First-principles data

ZrO2 (Pca2₁) doped with Ti at 6.25% of the cation sublattice, uniform switching with polar-spacer interchange, (111) film, ε_biax = -3%, one quasirandom Zr30Ti2O64 cell
functional: DFT (PBEsol)
remark: the same calculation in r2SCAN+rVV10 missed its lab check; real films switch at far lower fields
intrinsic coercive field from the path's steepest slope (forward): 10.0 MV/cm
intrinsic coercive field from the path's steepest slope (backward): 10.0 MV/cm

polar orthorhombic (Pca21) ZrO2 with Al on 6.25% of the cation sites and Ta on 6.25% of the cation sites, zero stress, single Zr28Al2Ta2O64 SQS, homogeneous polarization switching via the tetragonal phase
functional: r2SCAN+rVV10
remark: this method missed its lab check; real films switch at far lower fields
intrinsic coercive field from the path's steepest slope (forward): 6.7 MV/cm
intrinsic coercive field from the path's steepest slope (backward): 8.4 MV/cm

Mg-substituted wurtzite ZnO (33.3% cation-site substitution), stress-free, single Zn32Mg16O48 special quasirandom structure, collective polarization reversal through the hexagonal-BN-like intermediate
functional: DFT (PBEsol)
remark: the same calculation in r2SCAN+rVV10 missed its lab check; real films switch at far lower fields
intrinsic coercive field from the path's steepest slope (forward): 12.6 MV/cm
intrinsic coercive field from the path's steepest slope (backward): 12.5 MV/cm

Sc-doped polar orthorhombic ZrO2 (Pca2₁) with Sc on 6.25% of cation sites and charge-compensating vacancies on 1.56% of O sites, uniform switching through the tetragonal structure, (001) film, ε_biax = +1%, one quasirandom Zr30Sc2O63 cell
functional: DFT (PBEsol)
remark: the same calculation in r2SCAN+rVV10 missed its lab check; real films switch at far lower fields
intrinsic coercive field from the path's steepest slope (forward): 8.6 MV/cm
intrinsic coercive field from the path's steepest slope (backward): 7.9 MV/cm

Zn-Zr co-doped wurtzite AlN with 16.7% Zn and 16.7% Zr on the cation sites, stress-free, single Al32Zn8Zr8N48 special quasirandom structure, collective polarization reversal through the hexagonal-BN-like intermediate
functional: DFT (PBEsol)
remark: the same calculation in r2SCAN+rVV10 missed its lab check; real films switch at far lower fields
intrinsic coercive field from the path's steepest slope (forward): 17.4 MV/cm
intrinsic coercive field from the path's steepest slope (backward): 17.1 MV/cm

polar orthorhombic (Pca21) ZrO2 with La on 6.25% of the cation sites, Ti on 3.12% of the cation sites and compensating vacancies on 1.56% of the O sites, stress-free, one quasi-random Zr29La2TiO63 cell, uniform polarization reversal with the polar and spacer layers swapping roles
functional: DFT (PBEsol)
remark: the same calculation in r2SCAN+rVV10 missed its lab check; real films switch at far lower fields
intrinsic coercive field from the path's steepest slope (forward): 7.0 MV/cm
intrinsic coercive field from the path's steepest slope (backward): 7.0 MV/cm

polar orthorhombic (Pca21) Hf0.5Zr0.5O2 with Mg on 3.12% of the cation sites and compensating vacancies on 1.56% of the O sites, (111) film at +2% biaxial strain, one quasi-random Zr16Hf15MgO63 cell, uniform polarization reversal through the tetragonal structure
functional: DFT (r2SCAN)
remark: the same calculation in r2SCAN+rVV10 missed its lab check; real films switch at far lower fields
intrinsic coercive field from the path's steepest slope (forward): 9.1 MV/cm
intrinsic coercive field from the path's steepest slope (backward): 4.8 MV/cm

La-substituted wurtzite Al0.75Sc0.25N (16.7% cation-site substitution), stress-free, single Al28Sc12La8N48 special quasirandom structure, collective polarization reversal through the hexagonal-BN-like intermediate
functional: DFT (LDA)
remark: the same calculation in r2SCAN+rVV10 missed its lab check; real films switch at far lower fields
intrinsic coercive field from the path's steepest slope (forward): 15.1 MV/cm
intrinsic coercive field from the path's steepest slope (backward): 23.4 MV/cm

polar orthorhombic (Pca21) Hf0.5Zr0.5O2 with Cd on 3.12% of the cation sites and compensating vacancies on 1.56% of the O sites, stress-free, one quasi-random Zr16Hf15CdO63 cell, uniform polarization reversal with the polar and spacer layers swapping roles
functional: r2SCAN+rVV10
remark: this method missed its lab check; another path to the same state is lower; real films switch at far lower fields
intrinsic coercive field from the path's steepest slope (forward): 17.7 MV/cm
intrinsic coercive field from the path's steepest slope (backward): 14.5 MV/cm

wurtzite Al0.75Sc0.25N with Hf on 6.25% of the cation sites and compensating vacancies on 2.08% of the cation sites, stress-free, one quasi-random Al32Sc12Hf3N48 cell, uniform polarization reversal through the layered hexagonal structure
functional: DFT (PBEsol)
remark: the same calculation in r2SCAN+rVV10 missed its lab check; real films switch at far lower fields
intrinsic coercive field from the path's steepest slope (forward): 9.1 MV/cm
intrinsic coercive field from the path's steepest slope (backward): 8.5 MV/cm

HfO2:(Gd,F) in the polar Pca2₁ phase, 3.12% cation-site Gd and 1.56% anion-site F, stress-free, one SQS (Hf31GdO63F), homogeneous switching, polar layers become spacers and spacers become polar
functional: DFT (r2SCAN)
remark: the same calculation in r2SCAN+rVV10 missed its lab check; another path to the same state is lower; real films switch at far lower fields
intrinsic coercive field from the path's steepest slope (forward): 16.9 MV/cm
intrinsic coercive field from the path's steepest slope (backward): 13.8 MV/cm

Gd-doped polar orthorhombic ZrO2 (Pca2₁) with Gd on 6.25% of cation sites and charge-compensating vacancies on 1.56% of O sites, uniform switching through the tetragonal structure, (111) film, ε_biax = -1%, one quasirandom Zr30Gd2O63 cell
functional: DFT (LDA)
remark: the same calculation in r2SCAN+rVV10 missed its lab check; real films switch at far lower fields
intrinsic coercive field from the path's steepest slope (forward): 11.0 MV/cm
intrinsic coercive field from the path's steepest slope (backward): 7.7 MV/cm

Pca2₁ HfO2 with 6.25% Al on cation sites and compensating vacancies on 1.56% of O sites, dopants filling adjacent cation planes perpendicular to the b axis in turn, crossing pathway (O through the cation planes, via Pbcm), uniform ferroelectric switching in a Hf30Al2O63 supercell at zero stress
functional: r2SCAN+rVV10
remark: this method missed its lab check; real films switch at far lower fields
intrinsic coercive field from the path's steepest slope (forward): 17.3 MV/cm
intrinsic coercive field from the path's steepest slope (backward): 19.0 MV/cm

Ca-doped polar orthorhombic Hf0.5Zr0.5O2 (Pca2₁) with Ca on 3.12% of cation sites and charge-compensating vacancies on 1.56% of O sites, -1% biaxially strained (111) film, disorder represented by a single Zr16Hf15CaO63 SQS, concerted polarization flip via Pbcm as the oxygens pass between cations from one side of their plane to the other
functional: DFT (PBEsol)
remark: the same calculation in r2SCAN+rVV10 missed its lab check; real films switch at far lower fields
intrinsic coercive field from the path's steepest slope (forward): 18.3 MV/cm
intrinsic coercive field from the path's steepest slope (backward): 17.5 MV/cm

wurtzite Al0.75Sc0.25N with Ga on 8.33% of the cation sites, (0001) film at -3% biaxial strain, one quasi-random Al32Sc12Ga4N48 cell, uniform polarization reversal through the layered hexagonal structure
functional: DFT (r2SCAN)
remark: the same calculation in r2SCAN+rVV10 missed its lab check; real films switch at far lower fields
intrinsic coercive field from the path's steepest slope (forward): 42.1 MV/cm
intrinsic coercive field from the path's steepest slope (backward): 42.3 MV/cm

Hf0.5Zr0.5O2:(Y,F) in the polar Pca2₁ phase, 6.25% cation-site Y and 3.12% anion-site F, zero stress, single Hf15Zr15Y2O62F2 SQS, homogeneous polarization switching via the tetragonal phase
functional: r2SCAN+rVV10
remark: this method missed its lab check; real films switch at far lower fields
intrinsic coercive field from the path's steepest slope (forward): 13.1 MV/cm
intrinsic coercive field from the path's steepest slope (backward): 12.4 MV/cm